Computed values

* amorphous AlF3, reaction Al(C2H5)* + F* + C2H6(g) → Al(C2H5)2* + HF(g) at a top Al atom (originally bonded to 5 F), 1.39 nm² cell: r2SCAN+rVV10 (remark: not checked against measurements; a state may be metastable; one site of one small amorphous model) ligand uptake energy (negative = exothermic) 3.20 eV
* fluorinated α-Al2O3(0001) with 10.2 F/nm², reaction Al* + TMEDA(g) → Al(TMEDA)* (TMEDA = tetramethylethylenediamine) at a top Al atom (originally bonded to 3 F and 3 O), after surface restructuring, in a cell of 1.37 nm²: rev-vdW-DF2//r2SCAN+rVV10 (remark: not checked against measurements; the starting site has a lower form; the surface has many rebuilt forms, and lower ones may exist) ligand uptake energy (negative = exothermic) -2.16 eV
* a-HfO2 with 6.7 F/nm², reaction HfI2* + F* + HI(g) → HfI3* + HF(g) at a top Hf atom (originally bonded to 5 F and 1 O), A = 1.19 nm² per surface cell: HSE06-D3(BJ)//r2SCAN+rVV10 (remark: not checked against measurements; a state may be metastable; one patch of a glass that a learned potential made; the surface is metastable, as it has a lower form) ligand uptake energy (negative = exothermic) 0.17 eV